Computed values

When the reaction N-H* + MoOCl4 → N-MoOCl3* + HCl on AlN(0001) with 3/4 ML NH<sub>2</sub> and 1/4 ML NH<sub>3</sub> on the top-layer Al atoms (1.00 nm² cell, gas at 10 Pa) is calculated with transition-state theory on optB88-vdW//r2SCAN+rVV10 (remark: r2SCAN+rVV10 missed its lab check on sticking probabilities; other bonds change too; the adsorbed by-product has given its proton to another atom; the polar slab has an unscreened field), the log10 of the reverse rate constant in s⁻¹ (250 °C) is 4.4.
When one Al atom on free-standing graphene with a single C vacancy, at 2% biaxial tension (at the transition state for passing through) is calculated with r2SCAN+rVV10, the distance from the sheet's mid-plane is 0.01 Å, the Bader charge of Al is 2.37 e, the Hirshfeld moment of Al is 0.08 μB, the net spin moment is 1 μB, the shortest Al-C distance is 1.75 Å and the deformation energy of the sheet is 1.19 eV.
When a pair made of a hydrogen interstitial defect and a hydrogen interstitial defect in B1 MgO (charge 0, atom: O with 1 H at 1.11 Å and 3 Mg at 1.92 to 1.93 Å, 1.1 Å from the defect) is calculated with PBEsol ΔSCF on r2SCAN geometries (remark: such values missed their lab check), the core-level O 1s binding-energy shift (relative to the perfect crystal) is -0.20 eV.
We ran transition-state theory on rev-vdW-DF2//r2SCAN+rVV10 on the reaction Hf(OtBu)4 → C16H35HfO4* + H* (by C-H scission; Hf(OtBu)4 = tetrakis(tert-butoxo)hafnium) at a full inhibitor layer of ethanol (bound by EtOH → C2H5O* + ½ H2; 6.7 per nm²) on bare W(110) (1.48 nm² cell, gas at 10 Pa) (remark: not checked against measurements; a product has no bond to the surface, and might desorb; an unconfirmed saddle; assumes that the H is carried off; with estimated vibrations) and found that its log10 of the net rate per site in s⁻¹, ignoring competing reactions (150 °C) is -31.1, its log10 of the net rate per site in s⁻¹, ignoring competing reactions (250 °C) is -26.6 and its log10 of the net rate per site in s⁻¹, ignoring competing reactions (350 °C) is -23.5.
We ran ωB97M-V//ωB97X-D3(BJ) on the gas-phase ion-pair formation e⁻ + Se2 → Se⁺ + Se⁻ + e⁻ (parent molecule: diselenium) (remark: not checked against measurements) and found that its thermochemical threshold energy at 0 K is 10.88 eV.
We ran r2SCAN on B solute at the Σ9(221)[1-10] STGB in fcc Rh (most stable interstitial site, one solute atom per 0.87 nm²) (remark: this method missed its lab check) and found that its segregation energy from an interstitial site in bulk Rh (negative if bound) is -1.08 eV.
We ran transition-state theory on HSE06-D3(BJ)//r2SCAN+rVV10 on the reaction [C6H4N3]* + HfCl4 → Cl* + [C6H4N3]HfCl3 at a full inhibitor layer of benzotriazole (bound by benzotriazole + NH2* → C6H4N3* + NH3; 3.4 per nm²), less one molecule per cell, on amorphous Si<sub>3</sub>N<sub>4</sub> surface with 4.3 NH<sub>2</sub> nm⁻² and 4.3 NH nm⁻² (1.16 nm² cell, gas at 10 Pa) (remark: not checked against measurements; its edge-sharing tetrahedra may be unusually reactive; one patch of a glass that a learned potential made; the slab has a lower form; with estimated vibrations) and found that its Arrhenius activation energy of desorption of the gaseous product (250 °C) is 1.42 eV and its log10 of the rate constant of desorption of the gaseous product in s⁻¹ (250 °C) is 6.7.
We ran r2SCAN+rVV10 + spin-orbit coupling on the N_Te–V_Te complex with the vacancy across the layer in free-standing monolayer 2H-MoTe<sub>2</sub> (remark: such values missed their lab check) and found that its transition level above valence band (+1/0) is 0.21 eV, its transition level below conduction band (+1/0) is 0.83 eV, its transition level relative to the vacuum level (+1/0) is -4.73 eV, its transition level above valence band (0/-1) is 0.84 eV, its transition level below conduction band (0/-1) is 0.20 eV and its transition level relative to the vacuum level (0/-1) is -4.11 eV.